DFT results

Calculations on Cl substituting for Si at the coincidence interface of tetragonal MoSi2(110) with β-Si3N4(0001) (ground-state solute site, one solute per 0.53 nm² of interface, lattice-matched at 3:1 surface cells with a 29.9° twist, Si₃N₄ strained by 3.1% and 2.8%) with r²SCAN (remark: an idealized interface, with no sites tried inside the Si3N4) yield a shortest Cl-Mo distance from the solute of 2.53 angstrom, a shortest Cl-Si distance from the solute of 2.87 angstrom, a shortest Cl-N distance from the solute of 2.95 angstrom, a Bader charge on the Cl solute atom of -0.63 e and a Voronoi cell volume of the Cl solute of 17.8 Å^3.
Calculations on the gas-phase proton-transfer reaction TiCl₄ + CH₃OH → Ti(CH₃O)Cl₃ + HCl with PBE0-D3(BJ)//ωB97X-D3(BJ) (remark: the same calculation in ωB97M-V missed its lab check on transition metals' reaction enthalpies) yield an enthalpy of reaction at 298 K of -16.5 kJ/mol.